Calculated properties

Q: What does SCAN give for LiSr2AsO in P4/mmm (remark: doubtful: the gap is so narrow that the bands may be inverted)?
A: The effective mass of electrons is 0.20 m_e.

Q: What does r²SCAN give for KIrS2 in R3m (+3% uniaxial strain along [0001], other dimensions held)?
A: The E_strain is 5.530 meV per atom and the uniaxial normal stress (compression negative) is 2.849 GPa.

Q: What does optPBE-vdW give for Zr3S5Te in P3m1?
A: The enthalpy of formation is -1.60 eV atom⁻¹.

Task: estimate the PET-OMat-S (machine-learned potential) result for NiHf3N in Cmcm (remark: without LO-TO splitting).
Answer: maximum zone-center phonon frequency (no LO-TO splitting) 499 cm⁻¹